compound  symmetry  functional  result  measured
P2O5  I213  DFT-PBE  density ρ 1.87 g cm⁻³; ΔE vs. competing phases 16 meV atom⁻¹; E$_{coh}$ 5.14 eV atom⁻¹  P2O5 (amorphous): density = 2390 kg/m³ (293 K); P2O5 (hexagonal, R3c): cohesive energy = 4.9512 eV per atom (0 K)
UO$_{2}$(OH)$_{2}$  Aea2  r²SCAN+rVV10  density ρ 6.00 g cm⁻³; ΔE vs. competing phases 62 meV atom⁻¹; E$_{coh}$ 5.41 eV atom⁻¹  UO2(OH)2 (β, Pbca): density = 5.73 g/cm³
Ba$_{3}$BS$_{4}$Cl  I4/mcm  DFT-PBE  density ρ 4.28 g cm⁻³; ΔE vs. competing phases 72 meV atom⁻¹; E$_{coh}$ 4.58 eV atom⁻¹  -
BaBO$_{2}$Cl  P2$_{1}$  optB86b-vdW  density ρ 3.82 g cm⁻³; ΔE vs. competing phases 16 meV atom⁻¹  -
ScCuSi  P6$_{3}$mc  DFT-r2SCAN  density ρ 4.83 g cm⁻³; E$_{coh}$ 4.89 eV atom⁻¹; DOS at the Fermi level 0.12 per eV per atom  ScCuSi (TiNiSi type, Pnma): density = 4.81 g/cm³ (X-ray density, X-ray diffraction)
Sr$_{2}$P$_{2}$PoS$_{5}$  P-1  DFT-r2SCAN  density ρ 3.86 g cm⁻³; ΔE vs. competing phases 67 meV atom⁻¹; E$_{coh}$ 3.91 eV atom⁻¹  -
Tl$_{2}$Cu$_{2}$ZrS$_{4}$  P4$_{2}$/mcm  r²SCAN+rVV10  density ρ 6.17 g cm⁻³; ΔE vs. competing phases 93 meV atom⁻¹; E$_{coh}$ 4.29 eV atom⁻¹  -
Cs5MnO4  P-1  DFT-r2SCAN  density ρ 4.73 g cm⁻³; E$_{coh}$ 3.25 eV atom⁻¹  -
Rb3TbS3  C2/m  DFT-r2SCAN  density ρ 3.29 g cm⁻³; ΔE vs. competing phases 72 meV atom⁻¹  -
MnWI$_{6}$  R-3  r²SCAN+U+rVV10  density ρ 6.11 g cm⁻³; DOS at the Fermi level 0.291 per eV per atom  -
L21 LuCu$_{2}$In  -  DFT-r2SCAN  density ρ 10.09 g cm⁻³; ΔE vs. competing phases 41 meV atom⁻¹; E$_{coh}$ 3.96 eV atom⁻¹; DOS at the Fermi level 0.32 per eV per atom  -
CaMn$_{2}$C$_{2}$  I4/mmm  DFT-r2SCAN  density ρ 4.64 g cm⁻³; E$_{coh}$ 4.84 eV atom⁻¹; DOS at the Fermi level 0.257 per eV per atom  -
Ta$_{3}$Co$_{2}$B$_{4}$  C2/m  DFT-PBE  density ρ 12.43 g cm⁻³; ΔE vs. competing phases 39 meV atom⁻¹; E$_{coh}$ 7.25 eV atom⁻¹; DOS at the Fermi level 0.51 per eV per atom  -
Ca$_{2}$YFe$_{2}$N$_{5}$  Immm  DFT-r2SCAN  density ρ 4.64 g cm⁻³; E$_{coh}$ 4.91 eV atom⁻¹; DOS at the Fermi level 0.36 per eV per atom  -
KAlTe2  I-4m2  DFT-r2SCAN  density ρ 4.01 g cm⁻³; ΔE vs. competing phases 63 meV atom⁻¹; E$_{coh}$ 3.15 eV atom⁻¹  -
KHgO  I4/mmm  r²SCAN+rVV10  density ρ 6.06 g cm⁻³; ΔE vs. competing phases 61 meV atom⁻¹; E$_{coh}$ 2.46 eV atom⁻¹  -
Rb$_{2}$NaReO$_{5}$  I4mm  DFT-r2SCAN  density ρ 4.86 g cm⁻³; ΔE vs. competing phases 31 meV atom⁻¹; E$_{coh}$ 4.64 eV atom⁻¹  -
K$_{2}$Tl$_{2}$Ni$_{3}$Cl$_{10}$  C2/m  r²SCAN+U  density ρ 3.99 g cm⁻³; ΔE vs. competing phases 9 meV atom⁻¹  -
CoCl2  Pbca  DFT-PBE  density ρ 3.11 g cm⁻³; E$_{coh}$ 3.16 eV atom⁻¹  CoCl2 (R-3m): density = 3.367 g/cm³ (298 K), cohesive energy = 3.42 eV per atom (heats of formation)
KCl$_{3}$  P4/nmm  DFT-r2SCAN  density ρ 1.77 g cm⁻³; ΔE vs. competing phases 43 meV atom⁻¹; E$_{coh}$ 2.34 eV atom⁻¹  -
MnPtF$_{8}$  C2  r²SCAN+U  density ρ 5.51 g cm⁻³; ΔE vs. competing phases -19 meV atom⁻¹  -
V$_{5}$GaAl$_{2}$  Pmm2  DFT-PBE  density ρ 5.58 g cm⁻³; ΔE vs. competing phases 20 meV atom⁻¹; E$_{coh}$ 4.73 eV atom⁻¹; DOS at the Fermi level 0.91 per eV per atom  -
KNa$_{2}$Zn$_{3}$P$_{3}$  P6$_{3}$/mmc  DFT-r2SCAN  density ρ 3.25 g cm⁻³; ΔE vs. competing phases 0 meV atom⁻¹; E$_{coh}$ 2.52 eV atom⁻¹  -
YOBr  P4/nmm  r²SCAN+D3  density ρ 5.07 g cm⁻³; ΔE vs. competing phases -102 meV atom⁻¹  -